{"formula": "slab model of the orthorhombic Pca21 HfO₂ (011) surface (free-standing, 12 cation layers)", "case": "1 O²⁻ relocated to the positive face from the negative face for every 74 Å², 1 by 2 surface cell, polar direction parallel to c", "xc": "r2SCAN on r2SCAN+rVV10 geometries", "remark": "not checked against measurements", "surface formation energy (mean of both faces) [J/m2]": 1.74, "energy with respect to the bulk monoclinic (P21/c) phase [meV per cation]": 397.5, "energy of the parent bulk crystal relative to the bulk monoclinic (P21/c) phase [meV per cation]": 61.7, "energy change relative to the bare film per pair of surface charges added (negative = favorable) [eV]": -3.597, "vacuum level step across the film (positive-polarization side minus negative-polarization side) [eV]": -0.02}
{"formula": "wurtzite beryllium monoxide", "case": "B_Be, orientationally averaged, 1×10²⁰ cm⁻³ defects in the -1 charge state, B displaced from the lattice site on relaxation, without phonon–carrier scattering", "xc": "PBEsol (partly with r2SCAN force constants) + T-matrix and Boltzmann transport", "remark": "the same calculation in r2SCAN missed its lab check on dopants that give free carriers; the defect's scattering is probably a little low", "lattice thermal conductivity at room temperature with defect scattering from force-constant changes only [W/(m·K)]": 146}
{"formula": "cobalt monoaluminide", "sg": "Pm3̄m, No. 221", "case": "isolated 2.99 nm thick (110) slab, d = 15 ML, current parallel to [001], T = 300 K", "xc": "DFT (PBEsol)", "remark": "not checked against measurements", "ballistic-limit G/W [G₀/nm]": 20.2, "Sharvin conductance per unit cross section G_Sh/A [×10¹⁵ S/m²]": 0.521, "ballistic conductance per area normalized to the bulk value": 1.07, "conductivity relative to bulk at the same constant relaxation time": 0.865}
{"formula": "BH₂OC(CH₃)(CHC(CH₃)(O)) adsorbate on Ru(0001)", "xc": "rev-vdW-DF2", "remark": "this method missed its lab check", "surface binding energy of the adsorbate, E_b (negative if bound) [eV]": -2.72, "E_form using BH₃, H₂O, CH₄ and H₂ gases as references [eV]": 0.83}